211 MAX phase AlV2C by r2SCAN+rVV10 => density of states within about 0.2 eV of the Fermi level 0.537 states/eV per atom